First-principles data

trigonal VSn₃Se₈ (vanadium tin selenide) [No. 164] by PBEsol+DMFT => theoretical band gap 0.00 eV
tetragonal Ag₂InAsTe₄ [No. 82] by HSE06 hybrid DFT => volume 34.1 Å³ per atom
monoclinic GeTiO₄ [No. 5] by MACE-MPA-0 (machine-learned potential) => formation energy -2.48 eV per atom
monoclinic Ba₂SrPbS₄ (barium strontium lead sulfide) [No. 10] by PET-MAD-S 1.6+D3(BJ) (machine-learned potential) => shear modulus (Hill average) 30.45 GPa, Young's modulus (Hill average) 76.18 GPa, Poisson's ratio (Hill average) 0.251, longitudinal speed of sound in a polycrystal 4.322 km/s, transverse speed of sound in a polycrystal 2.492 km/s, elastic Debye temperature 266.5 K